Computed values

Crystal; Space group; System; Theory; Remark; ΔE_sub [eV]
orthorhombic Zn₃Ga₂Ge₃N₈; Cmm2; Ga-site Pb (PbGa) (site 1 of 2), substitution level 1/4; MACE-MPA-0 (machine-learned potential); -; 2.65
tetragonal TiPdNi₂Ge₂; P4mm; Ge-site Ga (GaGe) (next to 4 Ni, 4 Pd and 1 Ti), substitution level 1/8; r2SCAN; -; 0.00
cubic CaAgRhH₆; F4̄3m; Rh-site Ni (NiRh), substitution level 1/4; PBEsol; -; 1.78
monoclinic Sc₂Ag₃Ga₂; C2/m; Ga-site Zn (ZnGa), substitution level 1/8; r2SCAN; -; 0.32
beta-Ge₃N₄; -; Ge-site Te (TeGe), substitution level 1/12; PBEsol; -; 4.57
monoclinic ordered HgS₀.₂Se₀.₂Te₀.₆; Cm; Te-site As (AsTe) (site 3 of 3), substitution level 1/9; PBEsol; -; 0.76
tetragonal Rb₂CrH₅; P4/mmm; Cr-site Co (CoCr), substitution level 1/4; PBEsol; not the ground state; -0.55
monoclinic LaTaO₄; P2₁/c; O-site Si (SiO) (site 4 of 4), substitution level 1/16; SevenNet-l3i5 (machine-learned potential); -; 6.95
trigonal ordered GeS₀.₅Se₀.₅; P3m1; S-site Sb (SbS) (site 1 of 3), substitution level 1/12; PET-MAD-S 1.6 (machine-learned potential); doubtful: it relaxed to a cell whose proportions differ from the given one's by over 8%; 1.11
CsCl-type RuAl; -; Ru-site Lu (LuRu), substitution level 1/16; PBEsol; -; 0.99
GeSi5; P-6m2; Ga substituting for Si (site 2 of 5), 1 in 40; r2SCAN; -; 0.31
rhombohedral KRuO₃; R3̄m; Ru-site Ir (IrRu), substitution level 1/8; PBEsol; -; 1.40
melilite-type Sr₂MgSi₂O₇; -; Sr-site Rb (RbSr), substitution level 1/8; PET-OMat-S (machine-learned potential); -; 3.77
γ'-MoC; P6₃/mmc; Mo-site In (InMo) (site 1 of 2), substitution level 1/16; r2SCAN; -; 5.45
monoclinic Hg₇Se₃Te₄; Cm; Hg-site Li (LiHg) (site 6 of 7), substitution level 1/21; PET-MAD-S 1.6+D3(BJ) (machine-learned potential); -; -1.39
hexagonal Hf₂PdAl₃; P6₃/mmc; Al-site Si (SiAl), substitution level 1/18; r2SCAN+rVV10; -; -0.15